When orthorhombic ScRhCuAu (Pmmm, No. 47) is calculated with r²SCAN, the interband ε2 (3 eV) is 19 and the interband ε2 (5 eV) is 7.2.
We ran r²SCAN on orthorhombic Pd2AuBi2 (Immm, No. 71) and found that its interband ε2 (3 eV) is 17 and its interband ε2 (5 eV) is 6.8.
We ran r²SCAN on cubic Zr7Ta (Fm-3m, No. 225) and found that its interband ε2 (0.5 eV) is 24, its interband ε2 (0.75 eV) is 33, its interband ε2 (1 eV) is 26, its interband ε2 (1.25 eV) is 26, its interband ε2 (1.5 eV) is 28 and its interband ε2 (2 eV) is 17.
We ran r²SCAN on orthorhombic IrZnIn (Pmmm, No. 47) and found that its interband ε2 (0.5 eV) is 3.5, its interband ε2 (0.75 eV) is 2.1, its interband ε2 (1 eV) is 3.1, its interband ε2 (1.25 eV) is 3.4, its interband ε2 (1.5 eV) is 3.5 and its interband ε2 (2 eV) is 4.1.
When hexagonal YPt2B (P6222, No. 180) is calculated with r²SCAN, the interband ε2 (0.5 eV) is 31, the interband ε2 (0.75 eV) is 36, the interband ε2 (1 eV) is 43, the interband ε2 (1.25 eV) is 31, the interband ε2 (1.5 eV) is 27 and the interband ε2 (2 eV) is 21.
We ran r²SCAN on orthorhombic Y2Pd3Ga4 (Cmce, No. 64) and found that its interband ε2 (0.5 eV) is 93, its interband ε2 (0.75 eV) is 81, its interband ε2 (1 eV) is 49, its interband ε2 (1.25 eV) is 31, its interband ε2 (1.5 eV) is 22 and its interband ε2 (2 eV) is 13.
We ran r²SCAN on tetragonal Mg2AgZn (P4/mmm, No. 123) and found that its interband ε2 (3 eV) is 4.3 and its interband ε2 (5 eV) is 1.7.
We ran r²SCAN on hexagonal Y3NiIn2Ga3 (P-62m, No. 189) and found that its interband ε2 (0.5 eV) is 49, its interband ε2 (0.75 eV) is 32, its interband ε2 (1 eV) is 30, its interband ε2 (1.25 eV) is 35, its interband ε2 (1.5 eV) is 29 and its interband ε2 (2 eV) is 19.
When orthorhombic NbVCo (Imma, No. 74) is calculated with r²SCAN, the interband ε2 (3 eV) is 22 and the interband ε2 (5 eV) is 13.
When cubic MgHfAu2 (Fm-3m, No. 225) is calculated with r²SCAN, the interband ε2 (3 eV) is 8.0 and the interband ε2 (5 eV) is 6.8.
When TiVCo2 (P4/mmm) is calculated with r²SCAN, the interband ε2 (3 eV) is 33 and the interband ε2 (5 eV) is 9.9.
We ran r²SCAN on tetragonal InIrO4 (I41md, No. 109) and found that its interband ε2 (0.5 eV) is 12, its interband ε2 (0.75 eV) is 13, its interband ε2 (1 eV) is 10, its interband ε2 (1.25 eV) is 13, its interband ε2 (1.5 eV) is 7.1 and its interband ε2 (2 eV) is 3.4.
We ran r²SCAN on monoclinic NiCu3Zn2 (C2/m, No. 12) and found that its interband ε2 (3 eV) is 8.1 and its interband ε2 (5 eV) is 7.4.
When hexagonal TiNbInC (P-6m2, No. 187) is calculated with r²SCAN, the interband ε2 (0.5 eV) is 40, the interband ε2 (0.75 eV) is 43, the interband ε2 (1 eV) is 31, the interband ε2 (1.25 eV) is 27, the interband ε2 (1.5 eV) is 25 and the interband ε2 (2 eV) is 17.
When tetragonal SrHfTaIr2 (I-4m2, No. 119) is calculated with r²SCAN, the interband ε2 (0.5 eV) is 55, the interband ε2 (0.75 eV) is 44, the interband ε2 (1 eV) is 22, the interband ε2 (1.25 eV) is 15, the interband ε2 (1.5 eV) is 13 and the interband ε2 (2 eV) is 14.
We ran r²SCAN on Mg3Co3Si8 (F-43m) and found that its interband ε2 (0.5 eV) is 41, its interband ε2 (0.75 eV) is 10, its interband ε2 (1 eV) is 18, its interband ε2 (1.25 eV) is 27, its interband ε2 (1.5 eV) is 28 and its interband ε2 (2 eV) is 20.
When cubic Sr2NiRhZn6 (Fm-3m, No. 225) is calculated with r²SCAN, the interband ε2 (0.5 eV) is 21, the interband ε2 (0.75 eV) is 10, the interband ε2 (1 eV) is 12, the interband ε2 (1.25 eV) is 15, the interband ε2 (1.5 eV) is 11 and the interband ε2 (2 eV) is 9.7.
When Mg2ZrZn4 (Immm) is calculated with r²SCAN, the interband ε2 (0.5 eV) is 57, the interband ε2 (0.75 eV) is 50, the interband ε2 (1 eV) is 57, the interband ε2 (1.25 eV) is 39, the interband ε2 (1.5 eV) is 29 and the interband ε2 (2 eV) is 21.
We ran r²SCAN on cubic Rh2ZrAl (Fm-3m, No. 225) and found that its interband ε2 (3 eV) is 18 and its interband ε2 (5 eV) is 14.
We ran r²SCAN on orthorhombic Y3Sc4Pd4 (Immm, No. 71) and found that its interband ε2 (3 eV) is 8.4 and its interband ε2 (5 eV) is 8.7.
When BaPtSn (C2/m) is calculated with r²SCAN, the interband ε2 (3 eV) is 7.0 and the interband ε2 (5 eV) is 6.2.
We ran r²SCAN on tetragonal CaIn6Sn (P4/mmm, No. 123) and found that its interband ε2 (0.5 eV) is 151, its interband ε2 (0.75 eV) is 93, its interband ε2 (1 eV) is 77, its interband ε2 (1.25 eV) is 58, its interband ε2 (1.5 eV) is 37 and its interband ε2 (2 eV) is 20.
We ran r²SCAN on hexagonal HfTiNi4Al2 (P-6m2, No. 187) and found that its interband ε2 (3 eV) is 15 and its interband ε2 (5 eV) is 7.5.
When Y2NbRh3 (R-3m) is calculated with r²SCAN, the interband ε2 (3 eV) is 17 and the interband ε2 (5 eV) is 9.1.
We ran r²SCAN on monoclinic Ti4PSe5 (C2/m, No. 12) and found that its interband ε2 (3 eV) is 8.3 and its interband ε2 (5 eV) is 7.8.
We ran r²SCAN on orthorhombic Pd2SnSb (Pbcm, No. 57) and found that its interband ε2 (3 eV) is 8.6 and its interband ε2 (5 eV) is 6.5.
We ran r²SCAN on TiTaMo4 (Cmmm) and found that its interband ε2 (0.5 eV) is 50, its interband ε2 (0.75 eV) is 42, its interband ε2 (1 eV) is 39, its interband ε2 (1.25 eV) is 40, its interband ε2 (1.5 eV) is 33 and its interband ε2 (2 eV) is 27.
We ran r²SCAN on tetragonal V5MnRu4 (P4/mmm, No. 123) and found that its interband ε2 (3 eV) is 31 and its interband ε2 (5 eV) is 12.
We ran r²SCAN on orthorhombic CuAg6Au5 (Immm, No. 71) and found that its interband ε2 (3 eV) is 6.6 and its interband ε2 (5 eV) is 4.5.
We ran r²SCAN on orthorhombic Y3Ni4 (Cmcm, No. 63) and found that its interband ε2 (3 eV) is 13 and its interband ε2 (5 eV) is 5.3.
When cubic MgRhCuAu (F-43m, No. 216) is calculated with r²SCAN, the interband ε2 (0.5 eV) is 19, the interband ε2 (0.75 eV) is 40, the interband ε2 (1 eV) is 39, the interband ε2 (1.25 eV) is 27, the interband ε2 (1.5 eV) is 22 and the interband ε2 (2 eV) is 16.
We ran r²SCAN on hexagonal Sc3AlO (P63/mmc, No. 194) and found that its interband ε2 (3 eV) is 11 and its interband ε2 (5 eV) is 6.5.